Cs$_2$O (space group Pnma, no. 62) by DFT-LDA (remark: doubtful: it includes the strain energy of another functional's geometry) -> energy relative to the R-3m structure 57.07 meV/atom
CdCl$_2$ (space group P-3m1, no. 164) by PET-MAD-S 1.6+D3(BJ) (machine-learned potential) -> energy relative to the R-3m structure 3.27 meV/atom